Simulation summary

Formula  Case  Functional  Remark  Projectile kinetic energy at 1.2 fs [eV]  Projectile kinetic energy at 7.1 fs [eV]  Projectile kinetic energy at 13 fs [eV]  Projectile kinetic energy at 20.4 fs [eV]  Projectile kinetic energy at 29.6 fs [eV]  Projectile kinetic energy at 41.1 fs [eV]
(100)-oriented silicon with 8.5 × 10¹⁴ fluorine atoms/cm² added to its bare p(2×2) asymmetric-dimer surface  one impact of a neutral 25 eV Ar atom, 0° off-normal, 0 K slab, initial line of flight 0.78 Å from F (1.4 Å above z = 0) and 0.24 Å from Si (0.1 Å below), depth z positive into the slab from the outermost host atom  r2SCAN molecular dynamics  one trajectory, not a mean  25.01  24.87  23.33  14.25  8.65  4.73